First-principles data

At the TASK level, H interstitial defect in the vicinity of the nitrided SiO$_{2}$/4H-SiC{0001} polar-face interface (in amorphous SiO$_{2}$, 0.2 Å from interface 2 (nitrided SiO$_{2}$ on C-face 4H-SiC(000-1)), bonded to 1 N for q = +1 and 1 C for q = -1) (remark: one site in one model; includes a wider rearrangement of the stack; its rebonding leaves an atom further out short of a bond; the same calculation in HSE06 missed its lab check) shows an effective correlation energy U (charge 0) of 0.24 eV.

At the r2SCAN molecular dynamics level, the recoil ejection of SiH from the surface of 4H-SiC(0001) (H-covered, one H atop each uppermost Si) (kick 50° from the outward normal at a random open azimuth to the group SiH as a whole, which has 3 Si-C bonds to the surface and whose Si lies 1.49 Å below the highest atom, 0.98 nm² cell at 0 K, one trajectory after a recoil of 14.91 eV) shows a kinetic energy of the SiH along the normal (at 105.82 fs) of 0.27 eV, a kinetic energy of the SiH along the normal (at 150.53 fs) of 0.14 eV and a kinetic energy of the SiH along the normal (at 213.66 fs) of 0.08 eV.

At the rev-vdW-DF2 level, the band of the antisymmetric B-H stretch of BH2 bonded to Ge (one mode per cell) at the reacting site after the step BH3(g) → BH2* + H* (at two bonded surface atoms (bare Ge and bare Ge)) on otherwise H-covered Si(110) (1.3 nm² cell) (remark: the product may have lower forms) shows a harmonic wavenumber of 2622 cm-1.

At the rev-vdW-DF2 level, SiHI$_{2}$ on Co/Si-terminated CoSi(100) in the presence of preadsorbed iodine (5.1 × 10¹⁴ atoms/cm²) (slab area 1.17 × 10⁻¹⁴ cm² per cell) (remark: the layer rearranges into a higher form than its reference, and a lower one may exist; the search may have missed a lower arrangement of the layer) shows a net Bader charge on the adsorbate of -0.06 e, a work function change on adsorption of 0.07 eV and a highest harmonic wavenumber of the adsorbate of 2045 cm-1.

According to rev-vdW-DF2, the band of the N-H stretch of hydrogen-bonded NH2 bonded to Hf and Si (the lower in wavenumber of 2 such; one mode per cell) at the reacting site after the step N-HfCl3* + NH3 → N-HfCl2(NH2)* + HCl (earlier: HfCl4 binds at N-H and loses Cl as HCl) on β-Si$_{3}$N$_{4}$(0001) (NH$_{2}$: 6.0 nm⁻², NH: 6.0 nm⁻²) (computational cell 1.5 nm² in area) (remark: not checked against measurements; the product may have lower forms) has an infrared intensity (per cell, field normal to the surface) of 19 km/mol.

According to RPBE//rev-vdW-DF2, the reaction CCCHC(O)CO* → CCCHCO* + CO* on Rh(100) (remark: not checked against measurements) has a reaction energy (each species adsorbed separately) of -1.08 eV.

At the HSE06-D3(BJ) on r2SCAN+rVV10 geometries level, a bilayer of MoSiGeN4 (N-Si-N-Mo-N-Ge-N from the bottom) on MoSi2N4 midway between AbBcBbA BaAcAaB and AbBcBbA CbBaBbC stacking (sites lettered from the bottom, anions in capitals, strained to a common lattice) (remark: not checked against measurements; sensitive to the layer spacing, which this method didn't relax) shows an energy relative to AbBcBbA BaAcAaB stacking of 51.71 meV per unit cell.

At the r2SCAN ΔSCF level, an O atom (neighbours Ga at 1.78 Å (which has 4 O), Ga at 1.79 Å (4 O); 3.26 Å from the defect) at an O vacancy (charge 0; the missing O was bonded to 1 In and 2 Ga; nearest metals Ga at 1.4 Å, In at 2.0 Å, Ga at 2.7 Å, Ga at 2.9 Å and Ga at 3.3 Å) in amorphous In-Ga-O with In:Ga = 1:5 (remark: not checked against measurements; a learned potential made the glass) shows a core-level O 1s binding-energy shift (relative to its element's mean in the defect-free film) of -0.98 eV.

According to r2SCAN+rVV10, a neutral Ga atom on Si's site in 2×1-reconstructed clean Si(001) surface at −3.0% biaxial in-plane strain (slab model with a 2.22 nm² lateral cell) has a mean length of the Ga atom's bonds to the host (in the top atomic layer) of 2.36 Å, a mean length of the Ga atom's bonds to the host (in the second atomic layer) of 2.44 Å, a mean length of the Ga atom's bonds to the host (in the third atomic layer (between the dimer rows)) of 2.40 Å, a mean length of the Ga atom's bonds to the host (in the third atomic layer (under a dimer row)) of 2.60 Å, a mean length of the Ga atom's bonds to the host (in the fourth atomic layer (between the dimer rows)) of 2.38 Å and a mean length of the Ga atom's bonds to the host (in the fourth atomic layer (under a dimer row)) of 2.39 Å.

According to HSE, Cr on the Zr site (CrZr) in orthorhombic lead(II) zirconate (chemical potentials referenced to the elemental phases) (remark: a hybrid suits this metal reservoir poorly; not checked against measurements) has a formation energy with Fermi level at valence band top (charge -2) of 9.93 eV and a formation energy with Fermi level at valence band top (charge -4) of 17.32 eV.

According to LAK with a full core hole on r2SCAN geometries, the O atom (of those within 4 Å) whose 1s level changes most at an O vacancy (charge +2) in amorphous In-Zn oxide (In:Zn = 1:3) (remark: such values missed their lab check; a learned potential made the glass; some sites include a lasting rearrangement of the glass) has an onset of the O K-edge absorption (where the cross-section reaches 0.25 Mb, with 1 eV broadening, calibrated to ZnO's measured peak, mean over the 8 sites where it's bonded to 4 Zn) of 531.42 eV, a centroid of the O K-edge absorption (over 528 to 548 eV, with 1 eV broadening, calibrated to ZnO's measured peak, mean over 34 sites) of 538.40 eV, a centroid of the O K-edge absorption (over 528 to 548 eV, with 1 eV broadening, calibrated to ZnO's measured peak, lowest of 34 sites) of 537.50 eV, a centroid of the O K-edge absorption (over 528 to 548 eV, with 1 eV broadening, calibrated to ZnO's measured peak, highest of 34 sites) of 539.08 eV, a scatter (1σ) of the centroid of the O K-edge absorption (over 34 sites) of 0.30 eV and a centroid of the O K-edge absorption (over 528 to 548 eV, with 1 eV broadening, calibrated to ZnO's measured peak, mean over the 8 sites where it's bonded to 2 In and 2 Zn) of 538.21 eV.

At the RPBE//r2SCAN+rVV10 level, the etch step *W + *NH2 + HF(g) → *W-F + NH3(g) (HF turning NH2 into NH3; once the site has reacted with 2 HF) on bare tetragonal W2N(001), of the β-Mo2N type (1.46 nm² cell) (remark: not checked against measurements; its electronic state is in doubt; the surface is metastable, as it has a lower form) shows an activation barrier (from the adsorbed state) of 0.59 eV, a transition-state energy (relative to the separated reactants) of 0.34 eV and a reverse barrier (from the adsorbed products) of 1.39 eV.

At the LAK on r2SCAN geometries level, GaAs (F-43m) with Ca on 6.25% of the Ga sites (1.4×10²¹ cm⁻³) (periodic array of neutral dopants, at the undoped r2SCAN lattice, no spin-orbit coupling) (remark: not checked against measurements; the mass is rough, as the band is strongly mixed) shows a band velocity relative to the undoped band's (corrected for the array's band folding, at the Fermi surface) of 0.62.

At the rev-vdW-DF2 on r2SCAN+rVV10 geometries level, the reaction Al-O + H2 → Al-H + H-O of one molecule with one Al-O bond in non-crystalline LaAlO$_{3}$ (one reaction site chosen for a low transition state: 1.78 Å bond, attacked Al 4-fold coordinated by O, leaving O linked to 3 Al and 1 La, making angles of 91°, 92° and 175° with the bond) (remark: not checked against measurements; a learned potential made the glass; the search is unsure in glasses with a metal) shows an energy of the molecule beside the bond before it reacts (relative to the free gas and the empty glass) of 0.03 eV.

At the optB88-vdW//rev-vdW-DF2 level, HCOO adsorbed on Mo(321) precovered with 1.2 C6H6 per nm² (1.67 nm² cell) (remark: the same calculation in rev-vdW-DF2 missed its lab check on clean surfaces; the clean surface's cell may differ in width) shows a change in adsorption energy from the clean surface (positive if weaker) of -0.08 eV.

At the r2SCAN ΔSCF on HSE06 geometries level, an O atom (bonded to 1 Si at 1.61 Å and 2 Hf at 2.16 to 2.22 Å; 3.9 Å from the defect's centre; 1.0 Å into the amorphous HfO2 from the interface) at an O vacancy with added H (charge -1; 1.5 Å into the amorphous HfO2 from the interface) in a stack of amorphous HfO$_{2}$/amorphous SiO$_{2}$ heterostructure (remark: atoms' shifts narrowly missed their lab check; one small model of the interface) shows a core-level O 1s binding-energy shift (relative to the mean line inside the amorphous HfO2 without the defect) of 0.67 eV.